DFT results

formula, symmetry, system, functional, remark, relative energy (lowest-energy step site set to zero) [eV]
Ru, P63/mmc, "C adatom on the (0001) surface, unreconstructed, with the A step (close-packed, with a square microfacet), on the vicinal (01-19) surface with terraces 10.5 Å wide on average, between A and B steps in turn, one C per 8.1 Å of step, with C at the step, in an fcc hollow, bonded to 2 Ru of the terrace and 1 Ru of the step's foot", DFT (PBEsol), not checked against measurements; on a coarse k-mesh; may be a saddle, 1.00
Cu, Fm-3m, "adsorbed atomic H on the (111) surface, unreconstructed, with the B step (close-packed, with a triangular microfacet), on the vicinal (332) surface with terraces 11.7 Å wide, one H per 7.6 Å of step, with H at the step, in an fcc hollow, bonded to 2 Cu of the terrace and 1 Cu of the step's foot", DFT (PBEsol), not checked against measurements; on a coarse k-mesh; may be a saddle, 0.19